Simulation summary

With GGA-PBEsol, we obtain for MoW2N3 (space group Cm) (remark: without LO-TO splitting) a highest optical phonon frequency at Γ of 526 cm⁻¹.